Q: What does LAK give for InBiTe₂ in R3̄m (remark: doubtful: it includes the strain energy of another functional's geometry)?
A: The formation energy is -0.22 eV/atom.

Task: estimate the DFT (r2SCAN) result for MnRuBiP₃ in Pm.
Answer: formation energy -0.13 eV/atom

Q: What does OFR2 give for Sr₂BaCd₃Pb₂Te₈ in C2/m (remark: doubtful: it includes the strain energy of another functional's geometry)?
A: The formation energy is -0.88 eV/atom.

Q: What does PET-OMat-S (machine-learned potential) give for Fe₁₂GaGe₃ in Imm2?
A: The formation energy is -0.10 eV/atom.

Task: estimate the hybrid DFT (HSE06) result for CrRh2 in Cmcm (remark: doubtful: it includes the strain energy of another functional's geometry).
Answer: formation energy 0.30 eV/atom

Q: What does DFT (r2SCAN) give for Pt6Cu5Al in Cmmm?
A: The formation energy is -0.38 eV/atom.

Task: estimate the DFT (PBEsol) result for an ultrathin sheet of Nb₂Pt₂SeS₃Te₄.
Answer: formation energy -0.46 eV/atom

Q: What does DFT (PBEsol) give for ZrTi₃B₂ in Cm?
A: The formation energy is -0.50 eV/atom.